First-principles data

crystal & case & theory & remark & result \\
\hline
α-cristobalite SiO2(101) with 4.9 Cl per nm² & reaction RuO4 → RuO4 (which only trades O with the surface, and is left with no bond to it), 1.63 nm² cell, gas at 10 Pa & transition-state theory on rev-vdW-DF2//r²SCAN+rVV10 & this method missed its lab check on sticking probabilities; a product has no bond to the surface, and might desorb; other bonds change too; with estimated vibrations & log10(net TOF / s⁻¹) at 150 °C, without competing reactions -30.0; log10(net TOF / s⁻¹) at 250 °C, without competing reactions -24.2; log10(net TOF / s⁻¹) at 350 °C, without competing reactions -20.3; log10(net TOF / s⁻¹) at 450 °C, without competing reactions -17.4 \\
clean Cu(111) & reaction Ru(EtCp)2 → C14H17Ru* + H* (by C-H scission; Ru(EtCp)2 = bis(ethylcyclopentadienyl)ruthenium) at a full inhibitor layer of 1,2-ethanedithiol (bound by ethanedithiol → C2H5S2* + ½ H2; 6.1 per nm²), in-plane cell area 1.48 nm², pressure of the gas 10 Pa & transition-state theory on optB88-vdW//r²SCAN+rVV10 & not checked against measurements; a surface atom is drawn up, over an unknown barrier; from a constrained structure, not a true saddle; the final products' energy is unknown; with estimated vibrations & log10(net TOF / s⁻¹) at 150 °C, without competing reactions -20.9; log10(net TOF / s⁻¹) at 250 °C, without competing reactions -17.0; log10(net TOF / s⁻¹) at 350 °C, without competing reactions -14.3 \\